Crystal  Symmetry  Case  Method  Remark  Result
monoclinic C3H6O  P21/c, #14  -  r²SCAN+rVV10  -  hole effective mass mh* harmonically averaged over directions 5.588 m_e
monoclinic CsSiH  P21/m, #11  -  LMBJ  -  hole effective mass mh* harmonically averaged over directions 0.940 m_e
Pb4GeS5  I4  -  GGA-PBEsol  -  hole effective mass mh* harmonically averaged over directions 0.271 m_e
cubic AlN  Fm-3m, #225  uniaxially strained by -1.5% along [001]  WC  -  hole effective mass mh* harmonically averaged over directions 0.601 m_e
monoclinic C2H6Zn  P21/c, #14  under 6 GPa  mTASK  doubtful  hole effective mass mh* harmonically averaged over directions 1.550 m_e
monoclinic K2CN2  C2/m, #12  -  optB88-vdW  doubtful  hole effective mass mh* harmonically averaged over directions 3.016 m_e
BaSrAl2F10  C2  -  EV93  doubtful  hole effective mass mh* harmonically averaged over directions 7.568 m_e
orthorhombic CFN  Pmmn, #59  -  r²SCAN-L  -  hole effective mass mh* harmonically averaged over directions 2.664 m_e
orthorhombic ZnCu2SiS2Se2  Fmm2, #42  -  GGA-PBEsol  -  hole effective mass mh* harmonically averaged over directions 0.336 m_e
Co4As4Te3Se  R3  -  r²SCAN  -  hole effective mass mh* harmonically averaged over directions 0.330 m_e
rhombohedral Mg3Hg2S4Se  R3m, #160  -  mBJ  -  hole effective mass mh* harmonically averaged over directions 0.536 m_e
Ga4Al3P6As  R3m  +1% biaxial strain in the (10-10) plane  r²SCAN  -  hole effective mass mh* harmonically averaged over directions 0.341 m_e; strain energy 2.244 meV atom⁻¹; avg. in-plane stress (+ = tension) 1.788 GPa